Calculated properties

## CrRh3 (P6_3/mmc)
GGA-PBEsol results
mean density of states in a window of roughly ±0.2 eV centred on E_F: 0.979 states/eV per atom
degree of spin polarisation around E_F: 24.62 %
largest atomic spin magnetic moment: 0.664 μ_B

## LuZn2In (Fm-3m)
DFT-LDA results
mean density of states in a window of roughly ±0.2 eV centred on E_F: 0.223 states/eV per atom
Fermi-surface average of v_F: 5.727 10⁵ m/s
G_Hill: 26.71 GPa
Hill Young's modulus E_H: 72.33 GPa
elastic modulus C11: 110.7 GPa
elastic modulus C12: 68.72 GPa

## inverse perovskite Er3InN
rMS-RPBEl results
mean density of states in a window of roughly ±0.2 eV centred on E_F: 1.788 states/eV per atom
degree of spin polarisation around E_F: -90.79 %
largest atomic spin magnetic moment: 2.625 μ_B

## Ag4SnSb (P4/mmm)
r2SCAN+SOC results
mean density of states in a window of roughly ±0.2 eV centred on E_F: 0.338 states/eV per atom

## ZrNbN2 (Pmma)
HSE results
mean density of states in a window of roughly ±0.2 eV centred on E_F: 0.322 states/eV per atom

## TiAl (Cm)
AM05 results
mean density of states in a window of roughly ±0.2 eV centred on E_F: 0.546 states/eV per atom

## Rh3Ge2 (P-3m1)
r²SCAN results
mean density of states in a window of roughly ±0.2 eV centred on E_F: 0.269 states/eV per atom
direction-averaged ω_p: 5.235 eV
intraband plasma frequency ω_p (E ∥ ab): 5.313 eV
ħω_p,c: 5.073 eV
orientationally averaged ρλ figure of merit: 14.59 10⁻¹⁶ Ω m²
ρλ figure of merit for basal-plane transport: 14.67 10⁻¹⁶ Ω m²

## GaP (P6_3/mmc), 2 GPa
optB88-vdW results
mean density of states in a window of roughly ±0.2 eV centred on E_F: 0.396 states/eV per atom
Fermi-surface average of v_F: 7.322 10⁵ m/s

## WRuAl (P3_112)
r2SCAN+D3(BJ)+SOC results
mean density of states in a window of roughly ±0.2 eV centred on E_F: 0.591 states/eV per atom

## BaAg2P2 (I4/mmm), using the BaCu2P2 cell parameters
optB88-vdW results
mean density of states in a window of roughly ±0.2 eV centred on E_F: 0.459 states/eV per atom

## CuAlSn2O6 (R3), 8 GPa
SOGGA results
mean density of states in a window of roughly ±0.2 eV centred on E_F: 0.654 states/eV per atom

## Ti2CuGe (P4/mmm)
GGA-PBEsol results
mean density of states in a window of roughly ±0.2 eV centred on E_F: 0.997 states/eV per atom
Fermi-surface average of v_F: 2.641 10⁵ m/s
G_Hill: 51.51 GPa
Hill Young's modulus E_H: 138.1 GPa
elastic modulus C11: 184.4 GPa
elastic modulus C12: 103.2 GPa

## PbSi3CGe3 (Amm2), ε_biax = +2.25% in the (010) plane
v2-sregTM results
mean density of states in a window of roughly ±0.2 eV centred on E_F: 0.265 states/eV per atom

## Nb2B (R-3m)
DFT-LDA results
mean density of states in a window of roughly ±0.2 eV centred on E_F: 1.012 states/eV per atom

## TiMoSi4 (P4/mmm)
SCAN+rVV10 results
mean density of states in a window of roughly ±0.2 eV centred on E_F: 0.314 states/eV per atom

## LaAg2GeSi (I4mm), ε_biax = +1.2% in the (001) plane
rev-vdW-DF2 results
mean density of states in a window of roughly ±0.2 eV centred on E_F: 0.273 states/eV per atom

## HfZrCSe (R3m), using the HfZrCS cell parameters
HSE results
mean density of states in a window of roughly ±0.2 eV centred on E_F: 0.070 states/eV per atom

## TiFeNiAl (F-43m), ε_biax = +4.5% in the (001) plane, all other strains zero
DFT-LDA results
mean density of states in a window of roughly ±0.2 eV centred on E_F: 0.814 states/eV per atom
Fermi-surface average of v_F: 2.716 10⁵ m/s
largest atomic spin magnetic moment: 0.001 μ_B
degree of spin polarisation around E_F: 19.43 %

## TiRuSi2 (Pmn21)
r²SCAN results
mean density of states in a window of roughly ±0.2 eV centred on E_F: 0.566 states/eV per atom

## BaPdPt2O6 (Cmmm), using the SrPdPt2O6 cell parameters
r²SCAN results
mean density of states in a window of roughly ±0.2 eV centred on E_F: 0.157 states/eV per atom

## TiWN2 (I4_1/amd)
DFT-LDA results
mean density of states in a window of roughly ±0.2 eV centred on E_F: 0.549 states/eV per atom

## Pd3CuGa2 (P4/mmm)
DFT-LDA results
mean density of states in a window of roughly ±0.2 eV centred on E_F: 0.335 states/eV per atom

## Ti2AlSiGe (Imm2)
HSE results
mean density of states in a window of roughly ±0.2 eV centred on E_F: 0.352 states/eV per atom
G_Hill: 83.67 GPa
Hill Young's modulus E_H: 209.3 GPa
ν (Hill average): 0.251
isotropic aggregate V_P: 7.200 km s⁻¹
transverse elastic wave velocity in the polycrystal: 4.154 km s⁻¹

## Zr4B2SnGe (P-6m2), on the lattice of Nb4B2SnGe
r2SCAN-L results
mean density of states in a window of roughly ±0.2 eV centred on E_F: 0.401 states/eV per atom